r2SCAN meta-GGA run on orthorhombic Ni5PdFeMn3 in Pmm2, #25 (remark: doubtful: it relaxed to a cell whose proportions differ from the given one's by over 8%) finished: energy of mixing ΔE_mix (reference states: Fe4PdNi5 and Mn4PdNi5, both in space group Pmmm) = 33.12 meV/atom, Poisson's ratio (Voigt–Reuss–Hill average) = 0.322, longitudinal wave velocity of the polycrystalline aggregate = 5.504 km/s, transverse elastic wave velocity in the polycrystal = 2.823 km/s, Debye temperature from elastic wave velocities = 408.6 K
DFT (PBEsol) run on orthorhombic Ni5PdFe2Mn2 in Pmmm, #47 (remark: doubtful: the cell and its end members may not have kept one structure) finished: energy of mixing ΔE_mix (reference states: Fe4PdNi5 and Mn4PdNi5, both in space group Pmmm) = 6.619 meV/atom